Crystal, Symmetry, Case, Functional, Result, lab value
BiNiO3, P-1, "neutral O vacancy, site 2i at 0.14 0.97 0.75, O-rich", r²SCAN+U, formation energy 1.3 eV, -
51R-SiC, R3m, "(01-12) surface, ending in C (out of Si3C3) over SiC (out of Si5C5), Si2C2 (out of Si3C3), half a plane of Si2C2 and Si2C2", DFT (r2SCAN), work function 4.9 eV, "SiC (4H, P63mc): work function = 4.5 eV"
EuPd2Si2, I4/mmm, "(103) surface, outermost layer Pd, subsurface Si", DFT (r2SCAN), work function 3.6 eV, -
CaYPt4Si4, P4mm, "(101) surface, outermost layer CaY, subsurface PtSi", DFT (r2SCAN), work function 2.5 eV, -